Calculated properties

MnBPO in Pmc21 by r2SCAN -> quadrupole coupling size (B) 0.369 MHz, highest NQR line (B) 0.187 MHz, field gradient Vzz (P) -3.37 ×10²¹ V/m², field gradient's asymmetry (P) 0.78, field gradient Vzz (O) 9.10 ×10²¹ V/m², field gradient's asymmetry (O) 0.91
CaTiF5 in P21/c by r2SCAN+U -> quadrupole coupling size (Ti) 41.5 MHz, highest NQR line (Ti) 8.23 MHz
Hf₂Ni₉Zn in P4/mmm, no. 123 by r2SCAN -> quadrupole coupling size (Zn) 0.400 MHz, highest NQR line (Zn) 0.120 MHz
Ba₂ZnThTe₅ in Cmc2₁, no. 36 by r2SCAN+rVV10 -> quadrupole coupling size (Th) 997 MHz, highest NQR line (Th) 287 MHz
Hf₆ZnAl in P4/mmm, no. 123 by r2SCAN -> quadrupole coupling size (Al) 0.268 MHz, highest NQR line (Al) 0.080 MHz
Ta₂NbIn in P4/mmm, no. 123 by r2SCAN -> quadrupole coupling size (Nb) 78.0 MHz, highest NQR line (Nb) 13.0 MHz, field gradient Vzz (In) -5.46 ×10²¹ V/m², field gradient's asymmetry (In) 0.00, quadrupole coupling size (In) 102 MHz, highest NQR line (In) 17.0 MHz
Na₂NiAlF₇ weberite by r2SCAN+U -> quadrupole coupling size (Al) 1.82 MHz, highest NQR line (Al) 0.544 MHz
C10H10Li2O8S2 in P21/c by r2SCAN+rVV10 -> quadrupole coupling size (S) 3.50 MHz, highest NQR line (S) 1.82 MHz
Rb2K2HgAs2 in R-3m by r2SCAN+rVV10 -> quadrupole coupling size (K) 4.25 MHz, highest NQR line (K) 2.13 MHz, field gradient Vzz (As) 14.6 ×10²¹ V/m², field gradient's asymmetry (As) 0.00, quadrupole coupling size (As) 110 MHz, highest NQR line (As) 54.9 MHz
MgIn₄Ga in C2/m, no. 12 by r2SCAN -> quadrupole coupling size (Ga) 11.6 MHz, highest NQR line (Ga) 5.83 MHz
Rb₂KNbOF₅ in I4mm, no. 107 by r2SCAN -> quadrupole coupling size (K) 0.675 MHz, highest NQR line (K) 0.337 MHz, field gradient Vzz (Nb) -0.48 ×10²¹ V/m², field gradient's asymmetry (Nb) 0.00, quadrupole coupling size (Nb) 3.75 MHz, highest NQR line (Nb) 0.625 MHz
CaCuIn₂ in Cmcm, no. 63 by r2SCAN -> quadrupole coupling size (Cu) 6.87 MHz, highest NQR line (Cu) 3.71 MHz, field gradient Vzz (In) 7.88 ×10²¹ V/m², field gradient's asymmetry (In) 0.55, quadrupole coupling size (In) 147 MHz, highest NQR line (In) 23.9 MHz